Calculated properties

[r2SCAN+rVV10] monoclinic C3H14Cl5N (space group Cc, no. 9): hole mass (along a) = 6.2 m_e, hole mass (normal to the ab plane) = 22 m_e, hole mass (along b) = 24 m_e
[r2SCAN+U+rVV10] RbSrMnCl5 (space group C2/c): hole mass (at 11° from the normal to the bc plane) = 1.9 m_e, hole mass (along b) = 5.0 m_e, hole mass (at 11° from c) = 5.9 m_e
[r2SCAN+U] monoclinic O19Sr8V6 (space group C2, no. 5): hole mass (along [10−1]) = 1.4 m_e, hole mass (along [101]) = 1.9 m_e
[r2SCAN+rVV10] hexagonal LiMnO4·3H2O (space group P63mc, no. 186): hole mass (in the ab plane) = 38 m_e, hole mass (along c) = 6.2 m_e
[r²SCAN] Na2MgZn2Se4 (space group C2/m): hole mass (along c) = 0.30 m_e, hole mass (along b) = 4.0 m_e, hole mass (normal to the bc plane) = 27 m_e
[r²SCAN] monoclinic BLiNa2O3 (space group C2, no. 5): hole mass (at 12° from c) = 8.2 m_e, hole mass (at 12° from the normal to the bc plane) = 11 m_e, hole mass (along b) = 11 m_e
[r2SCAN+rVV10] triclinic CuC10N2H8Br4 (space group P-1, no. 2): hole mass (at 20° from a) = 16 m_e, hole mass (at 14° from [101]) = 24 m_e
[r2SCAN+rVV10] rhombohedral MoSeTe (space group R3m, no. 160): hole mass (in the ab plane) = 0.98 m_e, hole mass (along c) = 1.6 m_e
[r²SCAN] monoclinic Ge2NaO6Tm (space group C2/c, no. 15): hole mass (at 24° from c) = 4.2 m_e, hole mass (along b) = 5.4 m_e, hole mass (at 9° from [101]) = 19 m_e
[r²SCAN] monoclinic GaLiO8Se2 (space group C2/m, no. 12): hole mass (along b) = 1.2 m_e, hole mass (at 18° from the normal to the ab plane) = 3.5 m_e, hole mass (at 18° from a) = 13 m_e
[r²SCAN] hexagonal Cs2Mo3O12Te (space group P63, no. 173): hole mass (in the ab plane) = 30 m_e, hole mass (along c) = 7.4 m_e
[r2SCAN+rVV10] rhombohedral CaSe3Sn (space group R-3, no. 148): hole mass (in the ab plane) = 0.80 m_e, hole mass (along c) = 2.2 m_e
[r2SCAN+rVV10] monoclinic Cl3NdPr (space group C2/m, no. 12): hole mass (along b) = 2.1 m_e, hole mass (at 8° from a) = 2.3 m_e, hole mass (at 8° from the normal to the ab plane) = 9.4 m_e
[r2SCAN+U+rVV10] monoclinic Cl6Cs2Cu2Mn (space group C2/m, no. 12): hole mass (along b) = 1.4 m_e, hole mass (at 16° from c) = 5.8 m_e, hole mass (at 16° from the normal to the bc plane) = 22 m_e
[r2SCAN+rVV10] tetragonal Fr3RbTe2 (space group P-4m2, no. 115): hole mass (in the ab plane) = 3.1 m_e, hole mass (along c) = 1.4 m_e
[r2SCAN+rVV10] triclinic C22H26Cd2N8O18 (space group P-1, no. 2): hole mass (at 6° from the normal to the ac plane) = 8.7 m_e, hole mass (at 5° from c) = 36 m_e
[r²SCAN] monoclinic KO4RbSb2 (space group C2, no. 5): hole mass (at 8° from c) = 1.0 m_e, hole mass (along b) = 9.1 m_e, hole mass (at 8° from the normal to the bc plane) = 13 m_e
[r2SCAN+U] orthorhombic O4TaW (space group Cmmm, no. 65): hole mass (along b) = 1.1 m_e, hole mass (along a) = 2.2 m_e, hole mass (along c) = 3.2 m_e
[r²SCAN] tetragonal LaNaO12Sr2Ti4 (space group P-42m, no. 111): hole mass (in the ab plane) = 3.1 m_e, hole mass (along c) = 1.3 m_e
[r2SCAN+rVV10] C4H12O3P2 (space group C2/c): hole mass (at 18° from [101]) = 4.1 m_e, hole mass (at 7° from [10−1]) = 18 m_e
[r²SCAN] CaMgS2 (space group R-3m): hole mass (in the ab plane) = 1.4 m_e, hole mass (along c) = 0.42 m_e
[r²SCAN] orthorhombic H3RuSc (space group Cmc21, no. 36): hole mass (along c) = 2.0 m_e, hole mass (along a) = 3.1 m_e, hole mass (along b) = 3.8 m_e
[r2SCAN+U] monoclinic Cl2NiO6Se2Sr2 (space group P21/c, no. 14): hole mass (at 19° from [101]) = 3.1 m_e, hole mass (along b) = 9.5 m_e, hole mass (at 21° from a) = 18 m_e
[r²SCAN] monoclinic CsMo2O8Y (space group P2/c, no. 13): hole mass (along c) = 2.6 m_e, hole mass (along b) = 2.8 m_e, hole mass (normal to the bc plane) = 40 m_e
[r²SCAN] monoclinic Na2O6OsRb2 (space group C2/m, no. 12): hole mass (along b) = 8.7 m_e, hole mass (at 11° from the normal to the bc plane) = 20 m_e
[r2SCAN+rVV10] GeAsP (space group C2): hole mass (at 18° from [10−1]) = 0.71 m_e, hole mass (along b) = 0.93 m_e, hole mass (at 31° from [101]) = 1.3 m_e
[r²SCAN] Cu4NiSi2S7 (space group P1): hole mass (at 44° from c) = 0.37 m_e, hole mass (at 12° from the normal to the ac plane) = 0.99 m_e, hole mass (at 45° from a) = 7.0 m_e
[r2SCAN+rVV10] triclinic C20H22N2NiO10S2 (space group P-1, no. 2): hole mass (at 2° from [011]) = 10 m_e
[r²SCAN] orthorhombic CuGaLa2S5 (space group Cmc21, no. 36): hole mass (along a) = 0.62 m_e, hole mass (along c) = 2.8 m_e, hole mass (along b) = 8.5 m_e
[r²SCAN] α-eucryptite (LiAlSiO4) (space group R3): hole mass (in the ab plane) = 6.0 m_e, hole mass (along c) = 5.5 m_e
[r²SCAN] rhombohedral Na6O6W (space group R-3, no. 148): hole mass (in the ab plane) = 15 m_e, hole mass (along c) = 22 m_e
[r²SCAN] orthorhombic La4LiO8Pd (space group Cmmm, no. 65): hole mass (along a) = 11 m_e, hole mass (along b) = 12 m_e, hole mass (along c) = 45 m_e